Simulation summary

amorphous Si40O40N18C10H14 cell representing SiOCN with 11 at.% H, reaction Si-N + HF → Si-F + H-N of one molecule with one Si-N bond, at one 1.72 Å bond picked as typical, with the attacked Si bonded to 2 O and 2 N, and the leaving N to 3 Si at angles of 118° and 118° to the bond, with the molecule beside it, before it reacts by r2SCAN+rVV10 (remark: the glass is a bond-switching model) → r(Si_attacked–N_leaving) 1.72 Å, d(Si–F) between the attacked atom and the F from the molecule 4.23 Å, F(molecule)–H(transferred) distance 1.00 Å, distance between the leaving-group nitrogen and the transferring hydrogen 3.69 Å
a-SiCN:H with 39 at.% H (modeled as Si36N22C28H54), reaction Si-N + HF → Si-F + H-N of one molecule with one Si-N bond, at one 1.77 Å bond picked as typical, with the attacked Si bonded to 1 N and 3 C, and the leaving N to 3 Si at angles of 113° and 119° to the bond, with the molecule beside it, before it reacts by r2SCAN+rVV10 (remark: the glass is a bond-switching model) → r(Si_attacked–N_leaving) 1.81 Å, d(Si–F) between the attacked atom and the F from the molecule 3.47 Å, F(molecule)–H(transferred) distance 0.99 Å, distance between the leaving-group nitrogen and the transferring hydrogen 1.59 Å
hydrogenated amorphous silicon carbonitride (SiCN:H) with 21% H (modelled as Si46N32C26H28), reaction Si-N + NH3 → Si-NH2 + H-N of one molecule with one Si-N bond, at one 1.79 Å bond picked for a low transition state and for a low product, with the attacked Si bonded to 1 H and 3 N, and the leaving N to 3 Si at angles of 89° and 120° to the bond, with the molecule beside it, before it reacts by r2SCAN+rVV10 (remark: the glass is a bond-switching model) → r(Si_attacked–N_leaving) 2.04 Å, d(Si–N) between the attacked atom and the N from the molecule 1.93 Å, N(molecule)–H(transferred) distance 1.03 Å, distance between the leaving-group nitrogen and the transferring hydrogen 2.56 Å
silicon-rich amorphous SiN:H containing 13 at.% hydrogen (modeled as Si52N56H16), reaction Si-N + H2O → Si-OH + H-N of one molecule with one Si-N bond, at one 1.78 Å bond picked for a low transition state, with the attacked Si bonded to 3 N and 1 Si, and the leaving N to 3 Si at angles of 103° and 113° to the bond, in the product by r2SCAN+rVV10 (remark: the glass is a bond-switching model) → r(Si_attacked–N_leaving) 2.53 Å, d(Si–O) between the attacked atom and the O from the molecule 1.66 Å, O(molecule)–H(transferred) distance 2.15 Å, distance between the leaving-group nitrogen and the transferring hydrogen 1.02 Å
vitreous Si3N4, reaction Si-N + H2 → Si-H + H-N of one molecule with one Si-N bond, in the pre-reaction complex at one representative 1.74 Å Si–N bond, attacked Si coordinated by 4 N, leaving N by 3 Si at 93° and 145° to that bond by r2SCAN+rVV10 (remark: a learned potential made the glass) → r(Si_attacked–N_leaving) 1.75 Å, d(Si–H) between the attacked atom and the attacking atom from the molecule 2.49 Å, distance of the transferred hydrogen from the incoming molecule's attacking hydrogen 0.75 Å, distance between the leaving-group nitrogen and the transferring hydrogen 2.74 Å
vitreous Si2N2O, reaction Si-N + H2O → Si-OH + H-N of one molecule with one Si-N bond, one site picked for a low TS (d(Si–N) = 1.79 Å, CN(attacked Si) = 4 N, CN(leaving N) = 3 Si, ∠Si–N–Si = 93° and 156° to the bond), product by r2SCAN+rVV10 (remark: a learned potential made the glass) → r(Si_attacked–N_leaving) 2.68 Å, d(Si–O) between the attacked atom and the O from the molecule 1.64 Å, O(molecule)–H(transferred) distance 3.41 Å, distance between the leaving-group nitrogen and the transferring hydrogen 1.03 Å